{"formula": "rhombohedral Cd2Zn2Se3Te", "sg": "R3m, no. 160", "case": "Cu replacing Cd (site 1 of 2), 1 in 8", "xc": "DFT-r2SCAN", "substitution energy [eV]": 1.59}